{"compound": "PtPdAg14", "space_group": "Amm2, no. 38", "system": "neutral platinum antisite on the silver site (Pt_Ag) (site 5 of 7), 32-atom cell, from the pure elements", "method": "PET-MAD-S 1.6 (machine-learned potential)", "defect formation energy [eV]": 0.04}
{"compound": "MgCd2S2Te", "space_group": "P3m1, no. 156", "system": "neutral missing cadmium atom (v_Cd) (next to 4 S), 24-atom cell, from the pure elements", "method": "DFT (PBEsol)", "remark": "doubtful", "defect formation energy [eV]": 2.77}
{"compound": "FeAlGe", "space_group": "I4mm, no. 107", "system": "neutral aluminum antisite on the iron site (Al_Fe), 27-atom cell, from the pure elements", "method": "MACE-MPA-0 (machine-learned potential)", "defect formation energy [eV]": 2.20}
{"compound": "Pd4Ni", "space_group": "R-3m", "system": "neutral Ni-on-Pd antisite (next to 3 Ni and 9 Pd), 35-atom cell, Pd-rich", "method": "PET-OMat-S (machine-learned potential)", "defect formation energy [eV]": 0.05}
{"compound": "tetragonal GeP", "space_group": "I4mm, no. 107", "system": "neutral hydrogen interstitial (H_i), 32-atom cell, P-rich", "method": "DFT (PBEsol)", "defect formation energy [eV]": 0.77}
{"compound": "Cd6SSe2Te3", "space_group": "Cm, no. 8", "system": "neutral missing selenium atom (v_Se) (site 2 of 2), 36-atom cell, from the pure elements", "method": "HSE06 hybrid DFT", "remark": "doubtful: it includes the strain energy of another functional's geometry", "defect formation energy [eV]": 2.93}
{"compound": "WIr2Rh", "space_group": "Amm2, no. 38", "system": "neutral missing tungsten atom (v_W) (site 1 of 2), 32-atom cell, from the pure elements", "method": "r2SCAN meta-GGA", "defect formation energy [eV]": 2.71}
{"compound": "TaNb14Mo", "space_group": "P4/mmm, no. 123", "system": "neutral nitrogen interstitial (N_i), 32-atom cell, from the pure elements", "method": "SevenNet-0 (machine-learned potential)", "defect formation energy [eV]": -1.79}
{"compound": "ordered Ga0.75Al0.25P0.75As0.25", "space_group": "Pmm2, no. 25", "system": "neutral missing arsenic atom (v_As), 32-atom cell, from the pure elements", "method": "SevenNet-0+D3(BJ) (machine-learned potential)", "defect formation energy [eV]": 2.91}
{"compound": "CaScPt2Al", "space_group": "I-4m2, no. 119", "system": "neutral aluminum antisite on the scandium site (Al_Sc), 25-atom cell, from the pure elements", "method": "DFT (PBEsol)", "defect formation energy [eV]": 0.10}
{"compound": "AgSn2GeAs4", "space_group": "I-42m", "system": "neutral Ge-on-Sn antisite, 32-atom cell, from the pure elements", "method": "AM05", "remark": "doubtful: it includes the strain energy of another functional's geometry", "defect formation energy [eV]": 0.18}
{"compound": "Fe8Co", "space_group": "I4/mmm, no. 139", "system": "neutral missing iron atom (v_Fe) (next to 2 Co and 6 Fe), 27-atom cell, Fe-rich", "method": "r2SCAN meta-GGA", "defect formation energy [eV]": 2.46}
{"compound": "Hg3Zn5S8", "space_group": "Pm", "system": "neutral S vacancy (site 7 of 8), 32-atom cell, from the pure elements", "method": "MACE-MPA-0 (machine-learned potential)", "defect formation energy [eV]": 2.08}
{"compound": "Pd2CuSn", "space_group": "P4/mmm, no. 123", "system": "neutral tin antisite on the copper site (Sn_Cu), 32-atom cell, from the pure elements", "method": "rev-vdW-DF2", "remark": "doubtful: it includes the strain energy of another functional's geometry", "defect formation energy [eV]": 1.82}
{"compound": "ZrTi2Pt9", "space_group": "P4/mmm, no. 123", "system": "neutral missing platinum atom (v_Pt) (site 4 of 4), 24-atom cell, from the pure elements", "method": "HSE06 hybrid DFT", "remark": "doubtful: it includes the strain energy of another functional's geometry", "defect formation energy [eV]": 2.28}
{"compound": "TiMnFe2Ir2Al2", "space_group": "P-4m2, no. 115", "system": "neutral missing titanium atom (v_Ti), 32-atom cell, from the pure elements", "method": "PET-OMat-S (machine-learned potential)", "defect formation energy [eV]": 4.12}